LAK on r2SCAN geometries run on amorphous InGaZnO4 of low density (5.24 g/cm³), Ga atom (bonded to 4 O; 3.80 Å from the defect) at an O vacancy holding one H (charge -1; as H on metal; the missing O was bonded to 1 Ga and 2 Zn; nearest metals Zn at 1.3 Å, Zn at 1.6 Å, Ga at 1.7 Å, In at 3.1 Å and Zn at 3.5 Å) (remark: such values missed their lab check; a learned potential made the glass; metals trap two of the electrons, and in HSE06 such forms are almost never as stable as charge +1) finished: quadrupole coupling C_Q of ⁷¹Ga = -19.7 MHz
r2SCAN meta-GGA run on amorphous gallium zinc oxide with an atomic Ga:Zn ratio of 5:1, Ga atom (neighbours O at 1.85, 1.88 and 1.93 Å; H at 1.64 Å; nearest metal Ga at 3.06 Å; 1.64 Å from the defect) at an O vacancy holding one H (charge +1; as H on metal; the missing O was bonded to 2 Ga and 1 Zn; nearest metals Ga at 1.9 Å, Ga at 2.0 Å, Ga at 3.2 Å, Ga at 3.3 Å and Zn at 3.5 Å) (remark: such values missed their lab check; a learned potential made the glass) finished: quadrupole coupling C_Q of ⁷¹Ga = 18.0 MHz, field-gradient asymmetry η = 0.36
HSE06 on r2SCAN geometries run on amorphous In-Ga-Zn-O (In:Ga:Zn = 1:2:1), Ga atom (bonded to 4 O; 3.67 Å from the defect) at an O vacancy (charge 0; the missing O was bonded to 2 Ga and 1 Zn; nearest metals Zn at 1.6 Å, Ga at 1.6 Å, Ga at 1.6 Å, Ga at 3.1 Å and Ga at 3.3 Å) (remark: such values missed their lab check; a learned potential made the glass; the sign means little, as η is near 1) finished: quadrupole coupling C_Q of ⁷¹Ga = 22.6 MHz
LAK on r2SCAN geometries run on amorphous In-Ga-Zn-O (In:Ga:Zn = 2:1:1), Ga atom (with a share of the trapped electrons; neighbours O at 1.89, 1.93, 2.01 and 2.31 Å; nearest metal Zn at 2.73 Å; 1.78 Å from the defect) at an O vacancy (charge 0; the missing O was bonded to 1 In, 1 Ga and 2 Zn; nearest metals In at 1.5 Å, Ga at 1.8 Å, Zn at 1.8 Å, Zn at 2.8 Å and Ga at 3.7 Å) (remark: such values missed their lab check; a learned potential made the glass) finished: quadrupole coupling C_Q of ⁷¹Ga = 19.3 MHz, field-gradient asymmetry η = 0.66
r2SCAN meta-GGA run on amorphous In-Ga-Zn-O (In:Ga:Zn = 1:4:1), Ga atom (neighbours O at 1.83, 1.86 and 1.89 Å; H at 1.56 Å; nearest metal Zn at 2.99 Å; 1.56 Å from the defect) at interstitial H (charge -1; as H on metal; nearest metals Ga at 1.6 Å, Ga at 2.5 Å, In at 2.7 Å, Ga at 2.9 Å and Ga at 3.4 Å) (remark: such values missed their lab check; a learned potential made the glass; usually not the lowest form at this charge) finished: quadrupole coupling C_Q of ⁷¹Ga = -20.7 MHz, field-gradient asymmetry η = 0.79
r2SCAN meta-GGA run on amorphous Ga2O3, Ga atom (bonded to 5 O; 3.40 Å from the defect) at interstitial H (charge -1; as a hydroxyl; nearest metals Ga at 2.4 Å, Ga at 2.4 Å, Ga at 2.8 Å, Ga at 3.2 Å and Ga at 3.4 Å) (remark: such values missed their lab check; a learned potential made the glass; metals trap two of the electrons, and in HSE06 such forms are almost never as stable as charge +1; includes a lasting rearrangement of the glass) finished: quadrupole coupling C_Q of ⁷¹Ga = -23.4 MHz, field-gradient asymmetry η = 0.42
HSE06 on r2SCAN geometries run on amorphous In-Ga-Zn oxide (In:Ga:Zn = 1:3:6), Ga atom (bonded to 4 O; to 5 O without the defect; 3.23 Å from the defect) at interstitial H (charge +1; as a hydroxyl; nearest metals Zn at 2.4 Å, Zn at 2.5 Å, Zn at 2.6 Å, Zn at 2.8 Å and Zn at 2.9 Å) (remark: such values missed their lab check; a learned potential made the glass; includes a lasting rearrangement of the glass) finished: quadrupole coupling C_Q of ⁷¹Ga = 24.2 MHz
LAK on r2SCAN geometries run on amorphous indium gallium oxide with an atomic In:Ga ratio of 1:1, Ga atom (bonded to 5 O; 2.51 Å from the defect) at interstitial H (charge -1; as a hydroxyl; nearest metals Ga at 2.5 Å, In at 2.6 Å, In at 2.8 Å, In at 2.9 Å and In at 3.0 Å) (remark: such values missed their lab check; a learned potential made the glass; metals trap two of the electrons, and in HSE06 such forms are almost never as stable as charge +1; includes a lasting rearrangement of the glass) finished: quadrupole coupling C_Q of ⁷¹Ga = -16.2 MHz
r2SCAN meta-GGA run on amorphous In-Ga-Zn-O (In:Ga:Zn = 2:2:1), Ga atom (bonded to 4 O at 1.85 to 1.90 Å), defect-free, quenched sample 3 (remark: such values missed their lab check; a learned potential made the glass; the sign means little, as η is near 1) finished: quadrupole coupling C_Q of ⁷¹Ga = 13.9 MHz, field-gradient asymmetry η = 0.95
LAK on r2SCAN geometries run on amorphous indium gallium oxide with an atomic In:Ga ratio of 1:5, Ga atom (bonded to 4 O; 2.83 Å from the defect) at an O vacancy holding two H (charge 0; as two H on metals; the missing O was bonded to 1 In and 3 Ga; nearest metals Ga at 2.1 Å, Ga at 2.1 Å, In at 2.3 Å, Ga at 2.8 Å and In at 3.5 Å) (remark: such values missed their lab check; a learned potential made the glass) finished: quadrupole coupling C_Q of ⁷¹Ga = 15.4 MHz
r2SCAN meta-GGA run on amorphous In-Ga-Zn-O (In:Ga:Zn = 2:1:2), Ga atom (bonded to 4 O; 3.35 Å from the defect) at interstitial H (charge -1; as H on metal; nearest metals Zn at 1.6 Å, Zn at 1.7 Å, Ga at 2.8 Å, Zn at 3.3 Å and Ga at 3.3 Å) (remark: such values missed their lab check; a learned potential made the glass; usually not the lowest form at this charge; the sign means little, as η is near 1) finished: quadrupole coupling C_Q of ⁷¹Ga = -12.1 MHz, field-gradient asymmetry η = 0.99
r2SCAN meta-GGA run on amorphous In-Ga-Zn oxide (In:Ga:Zn = 3:1:2), Ga atom (bonded to 5 O; 3.95 Å from the defect) at an O vacancy holding one H (charge -1; as H on metal; the missing O was bonded to 2 In, 1 Ga and 1 Zn; nearest metals Zn at 1.9 Å, Ga at 2.0 Å, In at 2.1 Å, In at 2.4 Å and Ga at 3.4 Å) (remark: such values missed their lab check; a learned potential made the glass; it may ionize in a larger cell; metals trap two of the electrons, and in HSE06 such forms are almost never as stable as charge +1) finished: quadrupole coupling C_Q of ⁷¹Ga = -22.9 MHz, field-gradient asymmetry η = 0.61
r2SCAN meta-GGA run on amorphous In-Ga-Zn-O (In:Ga:Zn = 1:3:2), Ga atom (bonded to 5 O; 3.93 Å from the defect) at an O vacancy holding one H (charge +1; as H on metal; the missing O was bonded to 2 In, 1 Ga and 1 Zn; nearest metals Ga at 1.7 Å, In at 2.1 Å, In at 2.6 Å, Zn at 2.6 Å and Ga at 3.7 Å) (remark: such values missed their lab check; a learned potential made the glass) finished: quadrupole coupling C_Q of ⁷¹Ga = -14.1 MHz, field-gradient asymmetry η = 0.61